{"formula": "CaLa₅Sn₃", "sg": "#193", "xc": "DFT-r2SCAN", "Sn 5p orbital occupancy per atom": 3.0, "occupied Sn 5p band centre relative to E_F [eV]": -1.90}
{"formula": "C14H20Se4", "sg": "P21/c", "xc": "r2SCAN+rVV10 shifted to the HSE06 gap", "photon energy hν at the 1 per micron onset of direct absorption [eV]": 4.16, "computed absorption edge offset above E_g [eV]": 0.05, "photon energy hν at the 10 per micron onset of direct absorption [eV]": 4.47, "direct contribution to the absorption coefficient at 589 nm [per μm]": 0.00, "ideal solar cell efficiency η (thickness L = 0.5 μm, direct absorption) [%]": 0.0}
{"formula": "LaY₂P₃", "sg": "#164", "xc": "DFT-r2SCAN", "450 nm reflectance [%]": 33, "550 nm reflectance [%]": 33, "633 nm reflectance [%]": 35, "650 nm reflectance [%]": 36}
{"formula": "CuAuF₅", "sg": "#15", "xc": "r2SCAN+rVV10", "first-neighbor distance r(Cu–F) [Å]": 1.89, "first-neighbor distance r(Au–F) [Å]": 1.94}